With DFT-HSE06, we obtain for NbPt (space group Amm2) (+1% uniaxial strain along [001]) a D(E) averaged from about 0.2 eV below to about 0.2 eV above E_F of 0.580 states/eV per atom, an energy difference ΔE with respect to the unstrained lattice of 1.111 meV/atom and a uniaxial stress σ (positive in tension) of 2.085 GPa.

Calculations on L12 Rh3Ti (+3% strain along [111], no Poisson relaxation) with BEEF-vdW yield a D(E) averaged from about 0.2 eV below to about 0.2 eV above E_F of 1.016 states/eV per atom, an average band velocity magnitude at E_F of 3.758 10⁵ m/s, an energy difference ΔE with respect to the unstrained lattice of 15.48 meV/atom and a uniaxial stress σ (positive in tension) of 11.60 GPa.

With DFT-PBEsol, we obtain for tetragonal Ag2PbS4Sr (space group I-42m) a D(E) averaged from about 0.2 eV below to about 0.2 eV above E_F of 0.529 states/eV per atom, a Voigt–Reuss–Hill shear modulus of 14.06 GPa, a polycrystalline Young's modulus (Hill) of 38.68 GPa and a Poisson's ratio ν_H in the Hill approximation of 0.375.

With OFR2, we obtain for Ti4InC2P (space group P-6m2) a D(E) averaged from about 0.2 eV below to about 0.2 eV above E_F of 0.497 states/eV per atom.

With DFT-HSE06, we obtain for orthorhombic AgInSrZn2 (space group Imm2) a D(E) averaged from about 0.2 eV below to about 0.2 eV above E_F of 0.458 states/eV per atom.

With SCAN, we obtain for TiPtCu2 (space group I4/mmm) a D(E) averaged from about 0.2 eV below to about 0.2 eV above E_F of 0.610 states/eV per atom and an average band velocity magnitude at E_F of 3.443 10⁵ m/s.

Calculations on tetragonal BPPt4 (space group P4/mmm) with HSEsol yield a D(E) averaged from about 0.2 eV below to about 0.2 eV above E_F of 0.197 states/eV per atom.

Calculations on tetragonal CoLaPdTi2 (space group I4mm) with DFT-PBEsol yield a D(E) averaged from about 0.2 eV below to about 0.2 eV above E_F of 0.784 states/eV per atom, a Voigt–Reuss–Hill shear modulus of 32.13 GPa, a polycrystalline Young's modulus (Hill) of 88.05 GPa, a stiffness matrix element C11 of 176.5 GPa, a stiffness matrix element C12 of 86.72 GPa and a stiffness matrix element C13 of 89.86 GPa.